Simulation summary

compound	functional	remark	thermochemical threshold energy at 0 K [eV]
gas-phase dissociative ionization e⁻ + As(tBu) → As + tBu⁺ + 2 e⁻	B2GP-PLYP-D3(BJ)//ωB97X-D3(BJ)	not checked against measurements	8.76